Computed values

rutile TiO2 (P42/mnm), In on Ti's site | DD-RSH-CAM | In displacement from the ideal lattice site, charge state +1 0.14 Å